1. ordinary Si-Si bond close to the interface of SiO2 with Si0.5Ge0.5(001) coherently strained to Si, 1.6 Å into the Si0.5Ge0.5 from interface 1: r2SCAN (remark: one site in one model; shallow levels aren't counted) defect charge q stable over the whole Si0.5Ge0.5 bandgap 0.00 e
2. Si dangling bond (backed by one Ge, one O and one Si) with Sb in place of the Si near the interface of HfO2/SiO2 on Si0.5Ge0.5(001) strained to Si, 0.6 Å into the Si0.5Ge0.5 from interface 1, the upper (001) face of Si0.5Ge0.5 against SiO2: r2SCAN (remark: one site in one model; shallow levels aren't counted) defect charge q stable over the whole Si0.5Ge0.5 bandgap 0.00 e